Relaxed structures from a DFT study of Na on Zn's site at the Zn core of the 30° Shockley partial in ZnTe (F-43m)

They can include metastable forms and reference structures, such as a clean host or a free molecule. Learned potentials proposed many of the starting structures, and made any amorphous part.

The defect in the dipole's cell (NaTe288Zn287, net moment 1 μB), relaxed in r2SCAN:
576
Lattice="23.1802 -21.2111 1.0321 21.8721 21.2111 -1.1864 0 0 17.2967" pbc="T T T"
Zn 14.377 11.035 -0.48
Zn 29.393 11.054 -0.513
Te 14.393 13.709 -0.503
Te 29.387 13.68 -0.483
Te 16.93 6.596 -0.396
Zn 19.429 7.478 -0.351
Zn 26.937 7.514 -0.393
Te 19.412 10.13 -0.388
Te 26.91 10.15 -0.421
Zn 21.91 11.018 -0.376
Te 21.921 13.666 -0.359
Zn 16.917 14.551 -0.386
Zn 24.419 14.56 -0.381
Te 24.458 6.615 -0.338
Te 24.463 17.205 -0.311
Zn 19.492 18.102 -0.278
Te 22.052 3.081 -0.236
Zn 24.527 3.974 -0.25
Zn 22.226 0.44 -0.07
Te 27.206 -0.459 -0.037
Zn 14.721 0.372 -0.043
Zn 29.635 0.498 -0.033
Zn 19.893 -3.092 0.099
Te 17.418 -3.978 0.16
Zn 27.416 -3.11 0.151
Te 32.571 -3.912 0.271
Zn 12.459 -3.101 0.346
Te 15.002 -7.51 0.353
Zn 32.558 -6.597 0.362
Zn 10.008 -6.649 0.587
Te 9.992 -4.038 0.642
Zn 35.098 -3.024 0.611
Te 40.156 -4.011 0.71
Zn 5.089 -3.101 0.82
Te 35.291 -0.381 0.822
Te 42.847 -0.456 0.902
Zn 40.371 0.448 0.894
Te 5.198 -0.45 0.963
Zn 2.746 0.463 1.038
Te 40.582 3.1 1.179
Zn 5.519 3.979 1.288
Zn 35.711 4.168 1.357
Te 35.667 6.768 1.447
Zn 8.108 7.475 1.481
Zn 33.156 0.712 1.611
Te 10.696 2.988 1.57
Zn 30.662 7.579 1.649
Te 30.651 10.199 1.641
Te 33.203 3.288 1.678
Zn 13.179 3.92 1.716
Te 13.157 6.587 1.667
Zn 15.655 7.48 1.746
Te 15.644 10.143 1.694
Zn 25.659 11.032 1.75
Zn 28.154 14.566 1.698
Te 20.703 6.609 1.823
Te 28.197 6.643 1.771
Zn 23.193 7.495 1.821
Te 23.167 10.139 1.786
Zn 18.152 11.012 1.766
Te 18.171 13.665 1.775
Te 25.66 13.672 1.771
Zn 20.676 14.553 1.805
Te 18.285 3.079 1.876
Te 25.785 3.085 1.927
Zn 20.772 3.962 1.909
Zn 28.237 4.01 1.859
Te 20.733 17.202 1.872
Zn 23.238 18.105 1.865
Zn 11.174 0.338 2.015
Te 16.028 -0.464 2.134
Te 23.487 -0.452 2.112
Te 30.93 -0.437 2.145
Zn 18.487 0.439 2.083
Zn 25.951 0.447 2.107
Te 26.166 -18.102 2.286
Zn 21.198 -17.21 2.315
Te 21.162 -3.972 2.272
Te 28.721 -3.972 2.335
Zn 16.16 -3.101 2.323
Zn 23.647 -3.097 2.264
Te 21.263 -14.56 2.394
Te 28.76 -14.575 2.407
Zn 23.764 -13.678 2.377
Te 23.778 -11.026 2.397
Zn 26.282 -10.155 2.416
Zn 18.783 -10.13 2.436
Te 18.745 -7.491 2.41
Te 26.265 -7.499 2.378
Zn 21.234 -6.616 2.361
Zn 28.771 -6.637 2.428
Zn 31.23 -3.109 2.38
Zn 16.309 -13.63 2.489
Te 31.303 -11.064 2.501
Te 16.289 -11 2.522
Te 33.822 -7.5 2.545
Zn 13.75 -6.65 2.53
Te 13.707 -4.028 2.477
Zn 33.808 -10.179 2.602
Zn 11.279 -10.15 2.689
Te 11.263 -7.529 2.724
Zn 36.341 -6.639 2.704
Te 36.389 -3.974 2.745
Zn 8.797 -3.111 2.845
Zn 38.925 -3.1 2.87
Te 6.304 -4.01 2.958
Te 8.859 -0.48 3.044
Zn 36.631 0.521 2.967
Te 39.081 -0.441 3.052
Zn 6.437 0.492 3.124
Zn 44.097 0.456 3.069
Te 1.51 -0.451 3.19
Zn 39.361 4.007 3.345
Te 6.783 3.113 3.454
Te 36.857 3.132 3.477
Zn 9.364 3.941 3.637
Zn 34.419 7.602 3.627
Te 9.356 6.601 3.668
Zn 31.905 4.122 3.838
Te 31.925 6.73 3.801
Zn 11.876 7.454 3.81
Te 11.882 10.131 3.752
Zn 29.397 11.05 3.824
Te 14.413 13.673 3.841
Te 29.39 13.679 3.847
Te 14.513 3.063 3.929
Te 16.934 6.609 3.928
Zn 26.938 7.516 3.938
Te 19.412 10.136 3.934
Te 26.911 10.152 3.907
Zn 14.389 11.009 3.854
Zn 21.91 11.021 3.948
Zn 16.925 14.55 3.935
Zn 24.419 14.562 3.942
Te 29.497 3.121 4.029
Zn 17.002 3.957 4.018
Te 24.458 6.616 3.989
Zn 19.432 7.485 3.975
Te 21.921 13.669 3.963
Te 24.463 17.207 4.012
Zn 19.504 18.097 4.043
Te 22.049 3.082 4.09
Zn 24.524 3.975 4.08
Te 12.366 -0.499 4.329
Te 27.224 -0.455 4.287
Te 19.756 -0.448 4.262
Zn 14.8 0.443 4.292
Zn 22.225 0.442 4.257
Zn 29.659 0.498 4.285
Te 24.928 -3.976 4.441
Zn 19.895 -3.091 4.424
Te 22.425 -18.107 4.467
Zn 24.934 -17.212 4.458
Te 25.006 -14.561 4.536
Te 22.495 -7.499 4.526
Zn 24.992 -6.628 4.529
Te 17.421 -3.982 4.488
Zn 27.425 -3.106 4.473
Te 17.524 -14.559 4.63
Zn 20.02 -13.673 4.561
Zn 27.521 -13.693 4.572
Te 20.024 -11.027 4.59
Te 27.541 -11.033 4.584
Zn 22.521 -10.148 4.557
Te 30.057 -7.5 4.605
Zn 17.486 -6.619 4.575
Te 32.579 -3.911 4.587
Zn 12.452 -3.117 4.632
Zn 30.057 -10.175 4.658
Zn 15.034 -10.142 4.698
Te 15.005 -7.514 4.685
Zn 32.564 -6.6 4.683
Te 12.531 -10.992 4.844
Zn 10.017 -6.665 4.91
Zn 35.129 -3.118 4.908
Te 10.002 -4.046 4.971
Te 40.166 -4.005 5.03
Zn 5.092 -3.099 5.138
Te 35.363 -0.433 5.147
Te 42.829 -0.457 5.209
Zn 40.361 0.455 5.233
Te 5.218 -0.448 5.281
Zn 10.068 0.345 5.357
Zn 2.758 0.461 5.365
Te 40.559 3.099 5.501
Zn 5.535 3.973 5.627
Zn 35.705 4.089 5.672
Te 35.677 6.704 5.749
Te 10.589 2.981 5.801
Zn 8.117 7.454 5.841
Zn 33.19 0.713 5.876
Te 33.197 3.272 5.984
Zn 13.142 3.837 6.041
Te 13.13 6.531 5.991
Zn 30.672 7.551 5.993
Te 15.641 10.11 6.027
Te 30.654 10.179 5.974
Zn 28.144 14.561 6.023
Te 20.703 6.61 6.147
Te 28.198 6.639 6.1
Zn 15.632 7.443 6.076
Zn 23.192 7.495 6.146
Te 23.163 10.138 6.11
Zn 18.144 11.002 6.091
Zn 25.654 11.028 6.075
Te 18.169 13.659 6.1
Te 25.653 13.667 6.094
Zn 20.675 14.549 6.13
Te 18.291 3.081 6.206
Zn 20.776 3.964 6.237
Zn 28.245 4.007 6.19
Te 20.731 17.2 6.199
Zn 23.238 18.104 6.188
Te 25.79 3.083 6.253
Te 23.492 -0.452 6.435
Zn 18.498 0.439 6.409
Zn 25.96 0.443 6.432
Te 16.043 -0.461 6.464
Te 30.977 -0.448 6.451
Te 26.176 -18.104 6.613
Zn 21.187 -17.212 6.633
Te 21.16 -3.976 6.595
Zn 16.149 -3.103 6.64
Zn 23.645 -3.098 6.584
Te 21.252 -14.564 6.715
Te 28.764 -14.581 6.741
Zn 23.756 -13.68 6.698
Te 23.773 -11.028 6.719
Zn 26.278 -10.156 6.737
Te 18.742 -7.501 6.734
Te 26.265 -7.499 6.699
Zn 21.231 -6.621 6.683
Zn 28.772 -6.635 6.748
Te 28.731 -3.97 6.656
Zn 31.249 -3.123 6.71
Zn 16.308 -13.656 6.808
Te 31.304 -11.077 6.838
Te 16.286 -11.024 6.844
Zn 18.778 -10.141 6.758
Te 13.692 -4.013 6.798
Zn 33.806 -10.182 6.928
Te 33.819 -7.504 6.871
Zn 13.745 -6.636 6.851
Zn 11.274 -10.147 7.028
Zn 36.342 -6.665 7.03
Te 11.26 -7.525 7.06
Te 36.398 -4 7.07
Zn 8.77 -3.105 7.142
Zn 38.929 -3.119 7.195
Te 6.288 -4.02 7.281
Zn 36.69 0.528 7.293
Te 39.113 -0.459 7.386
Zn 44.076 0.453 7.389
Te 1.495 -0.451 7.505
Te 8.899 -0.536 7.467
Zn 6.488 0.41 7.463
Zn 39.359 4.01 7.683
Te 6.775 3.058 7.792
Te 36.861 3.128 7.813
Zn 34.43 7.55 7.942
Zn 9.358 3.801 7.984
Te 9.367 6.511 8.01
Te 31.942 6.662 8.135
Zn 11.865 7.435 8.128
Te 11.877 10.112 8.072
Zn 29.391 11.051 8.142
Zn 31.944 4.034 8.219
Te 26.907 10.149 8.232
Zn 14.385 10.993 8.178
Te 14.412 13.656 8.168
Te 29.384 13.678 8.169
Te 14.487 3.025 8.256
Zn 16.972 3.939 8.336
Te 16.927 6.596 8.255
Te 24.455 6.614 8.313
Zn 19.425 7.478 8.297
Zn 26.934 7.512 8.264
Te 19.409 10.13 8.259
Zn 21.907 11.018 8.272
Te 21.92 13.666 8.288
Zn 16.923 14.541 8.262
Zn 24.418 14.56 8.266
Te 24.462 17.205 8.336
Te 22.052 3.08 8.415
Te 29.507 3.103 8.356
Zn 24.528 3.973 8.405
Zn 19.501 18.094 8.371
Te 12.307 -0.557 8.544
Te 19.756 -0.451 8.589
Te 27.246 -0.46 8.603
Zn 14.719 0.372 8.606
Zn 22.225 0.438 8.579
Zn 29.698 0.483 8.6
Zn 19.891 -3.095 8.747
Te 22.412 -18.11 8.785
Zn 24.925 -17.215 8.774
Te 22.491 -7.503 8.849
Zn 24.988 -6.633 8.85
Te 17.415 -3.984 8.809
Te 24.922 -3.98 8.76
Zn 27.417 -3.112 8.788
Te 24.996 -14.564 8.856
Zn 20.021 -13.676 8.888
Zn 27.509 -13.69 8.892
Te 20.021 -11.031 8.915
Te 27.535 -11.031 8.905
Zn 22.518 -10.152 8.882
Te 30.054 -7.495 8.927
Zn 17.48 -6.624 8.898
Te 32.588 -3.91 8.92
Te 17.524 -14.562 8.958
Zn 15.031 -10.156 9.018
Zn 30.049 -10.166 8.976
Te 15 -7.524 9.003
Zn 32.564 -6.598 9.01
Zn 12.457 -3.101 8.996
Te 12.536 -11.034 9.16
Zn 10.004 -6.648 9.241
Zn 35.152 -3.112 9.225
Te 9.99 -4.037 9.294
Te 40.16 -4.013 9.361
Te 35.405 -0.446 9.38
Zn 5.088 -3.1 9.467
Te 42.828 -0.46 9.542
Te 5.197 -0.449 9.607
Zn 40.355 0.445 9.594
Zn 2.744 0.463 9.678
Te 40.558 3.09 9.833
Zn 5.516 3.975 9.934
Zn 35.677 4.048 10.044
Te 35.678 6.67 10.079
Zn 8.105 7.467 10.127
Te 10.695 2.987 10.219
Te 13.155 6.585 10.317
Zn 30.669 7.555 10.29
Te 30.652 10.179 10.285
Zn 28.149 14.569 10.345
Te 33.219 3.128 10.364
Zn 13.178 3.919 10.365
Te 28.2 6.63 10.419
Zn 15.655 7.473 10.403
Te 15.646 10.134 10.361
Te 23.163 10.14 10.435
Zn 18.152 11.008 10.416
Zn 25.654 11.033 10.398
Te 18.173 13.661 10.425
Te 25.656 13.674 10.419
Te 18.282 3.078 10.525
Zn 28.255 3.994 10.517
Te 20.699 6.609 10.471
Zn 23.189 7.495 10.47
Zn 20.678 14.551 10.455
Te 20.735 17.2 10.522
Zn 23.239 18.106 10.512
Te 25.795 3.079 10.575
Zn 20.769 3.961 10.556
Zn 11.173 0.338 10.664
Zn 18.485 0.437 10.731
Zn 25.964 0.439 10.738
Zn 33.364 0.513 10.714
Te 16.026 -0.467 10.782
Te 23.495 -0.455 10.754
Te 30.964 -0.47 10.775
Te 26.162 -18.104 10.932
Te 21.16 -3.979 10.918
Zn 23.645 -3.102 10.907
Zn 21.187 -17.217 10.961
Te 21.249 -14.569 11.042
Zn 23.753 -13.687 11.024
Te 23.767 -11.035 11.044
Te 26.252 -7.511 11.023
Zn 21.229 -6.625 11.007
Te 28.699 -3.993 10.973
Zn 16.159 -3.104 10.971
Zn 31.201 -3.133 11.02
Te 28.756 -14.58 11.053
Zn 16.304 -13.668 11.141
Te 31.298 -11.074 11.148
Zn 26.271 -10.167 11.062
Zn 18.774 -10.147 11.083
Te 18.74 -7.506 11.056
Zn 28.757 -6.655 11.071
Te 13.706 -4.033 11.125
Te 16.282 -11.034 11.167
Zn 33.805 -10.195 11.247
Te 33.814 -7.52 11.193
Zn 13.748 -6.656 11.176
Zn 11.277 -10.16 11.335
Te 11.261 -7.538 11.371
Zn 36.338 -6.682 11.355
Te 36.39 -4.019 11.388
Zn 8.795 -3.108 11.494
Zn 38.926 -3.131 11.535
Te 6.301 -4.007 11.606
Zn 36.713 0.497 11.571
Te 8.857 -0.478 11.693
Zn 44.101 0.457 11.71
Te 1.512 -0.451 11.829
Te 39.12 -0.476 11.761
Zn 6.434 0.492 11.771
Zn 39.371 3.996 12.028
Te 6.782 3.113 12.101
Te 36.876 3.094 12.176
Zn 9.363 3.94 12.285
Te 9.355 6.601 12.316
Zn 34.429 7.568 12.251
Te 31.933 6.705 12.44
Te 11.881 10.131 12.403
Zn 31.948 4.092 12.483
Zn 11.876 7.454 12.459
Zn 14.383 11.019 12.515
Zn 29.394 11.052 12.458
Te 14.404 13.687 12.51
Te 29.388 13.68 12.49
Te 14.512 3.062 12.578
Te 16.934 6.607 12.583
Te 24.457 6.614 12.633
Zn 19.432 7.485 12.625
Zn 26.937 7.513 12.579
Te 19.412 10.135 12.585
Te 26.909 10.15 12.552
Zn 21.909 11.022 12.598
Te 21.92 13.669 12.614
Zn 16.926 14.54 12.588
Zn 24.418 14.564 12.591
Te 22.049 3.08 12.734
Te 29.524 3.097 12.679
Zn 17.001 3.955 12.669
Zn 24.524 3.972 12.721
Te 24.462 17.209 12.661
Zn 19.503 18.096 12.695
Te 19.757 -0.451 12.907
Te 27.22 -0.463 12.926
Zn 14.799 0.443 12.941
Zn 22.227 0.439 12.897
Zn 29.667 0.46 12.896
Te 12.365 -0.499 12.977
Te 22.415 -18.107 13.113
Zn 24.926 -17.217 13.103
Te 17.422 -3.986 13.134
Te 24.92 -3.982 13.087
Zn 19.895 -3.094 13.07
Zn 27.415 -3.113 13.114
Te 34.683 -0.509 13.082
Te 24.998 -14.568 13.182
Zn 20.018 -13.678 13.217
Zn 27.514 -13.706 13.219
Te 20.02 -11.032 13.239
Te 27.526 -11.049 13.231
Zn 22.516 -10.153 13.206
Te 22.489 -7.504 13.174
Zn 17.485 -6.624 13.22
Zn 24.986 -6.634 13.176
Te 32.479 -4.007 13.233
Te 17.523 -14.569 13.288
Zn 15.033 -10.151 13.34
Zn 30.041 -10.205 13.307
Te 15.004 -7.522 13.329
Te 30.02 -7.539 13.253
Zn 32.523 -6.673 13.336
Zn 12.451 -3.117 13.278
Te 12.536 -11.019 13.478
Zn 34.993 -3.186 13.465
Zn 10.015 -6.664 13.554
Te 10.001 -4.046 13.617
Te 40.17 -4.022 13.687
Zn 5.09 -3.097 13.787
Te 42.871 -0.462 13.854
Te 5.217 -0.447 13.927
Zn 10.067 0.345 14.006
Zn 40.414 0.442 13.978
Zn 2.757 0.462 14.01
Te 40.568 3.104 14.181
Zn 5.533 3.973 14.275
Zn 35.773 4.111 14.433
Te 35.682 6.724 14.393
Te 10.589 2.983 14.45
Zn 8.118 7.456 14.49
Zn 33.045 0.779 14.571
Te 13.129 6.534 14.641
Zn 30.665 7.566 14.612
Te 30.652 10.19 14.608
Te 33.223 3.314 14.676
Zn 13.142 3.839 14.691
Te 28.199 6.635 14.738
Zn 15.63 7.449 14.728
Te 15.639 10.118 14.681
Zn 18.146 11.003 14.743
Zn 25.655 11.029 14.72
Te 25.653 13.668 14.742
Zn 28.144 14.562 14.668
Zn 28.246 4 14.818
Te 20.705 6.609 14.795
Zn 23.194 7.494 14.792
Te 23.165 10.138 14.758
Te 18.17 13.657 14.754
Zn 20.674 14.551 14.781
Zn 23.237 18.105 14.839
Te 18.293 3.079 14.854
Te 25.789 3.083 14.894
Zn 20.777 3.963 14.882
Te 20.731 17.201 14.851
Te 16.044 -0.461 15.111
Te 23.487 -0.453 15.079
Te 30.899 -0.468 15.136
Zn 18.5 0.438 15.055
Zn 25.954 0.443 15.067
Te 21.161 -3.974 15.244
Zn 23.646 -3.098 15.233
Te 26.174 -18.103 15.258
Zn 21.185 -17.209 15.29
Zn 23.758 -13.68 15.347
Te 26.255 -7.504 15.349
Zn 21.233 -6.619 15.332
Te 28.704 -3.981 15.307
Zn 16.15 -3.103 15.286
Te 21.258 -14.561 15.367
Te 28.765 -14.581 15.388
Te 23.771 -11.028 15.368
Zn 26.275 -10.16 15.386
Zn 18.782 -10.135 15.407
Te 18.744 -7.495 15.382
Zn 28.759 -6.645 15.399
Te 13.693 -4.013 15.444
Zn 31.22 -3.144 15.371
Na 36.416 0.513 15.382
Zn 16.314 -13.641 15.465
Te 31.307 -11.076 15.487
Te 16.289 -11.011 15.49
Te 33.821 -7.495 15.521
Zn 13.747 -6.635 15.493
Zn 33.81 -10.174 15.58
Zn 11.277 -10.148 15.657
Te 11.262 -7.526 15.698
Zn 36.318 -6.547 15.662
Te 36.348 -3.856 15.682
Zn 8.77 -3.103 15.789
Zn 38.966 -3.05 15.839
Te 6.288 -4.019 15.928
Te 39.126 -0.449 16.047
Zn 44.093 0.451 16.047
Te 8.897 -0.535 16.117
Zn 6.487 0.411 16.112
Te 1.51 -0.451 16.157
Te 6.774 3.06 16.44
Zn 39.359 4.076 16.358
Te 36.916 3.202 16.557
Zn 9.358 3.804 16.633
Zn 34.433 7.584 16.581
Te 9.368 6.516 16.66
Te 11.878 10.123 16.723
Zn 31.903 4.125 16.847
Te 31.928 6.733 16.77
Zn 11.866 7.443 16.778
Te 14.489 3.026 16.904
Te 29.494 3.119 17
Zn 16.974 3.939 16.983
Te 12.309 -0.556 17.191
Te 19.757 -0.449 17.238
Te 22.422 -18.109 17.436
Zn 24.929 -17.214 17.424
Te 24.922 -3.976 17.414
Te 25.001 -14.562 17.505
Zn 27.513 -13.688 17.541
Zn 20.043 -13.646 17.54
Zn 22.53 -10.138 17.532
Te 22.496 -7.492 17.499
Zn 17.484 -6.616 17.546
Zn 24.992 -6.627 17.503
Te 17.552 -14.505 17.613
Te 20.035 -11.006 17.565
Te 27.537 -11.029 17.554
Zn 30.05 -10.163 17.624
Te 30.05 -7.494 17.576
Zn 15.035 -10.139 17.664
Te 12.535 -11.004 17.802
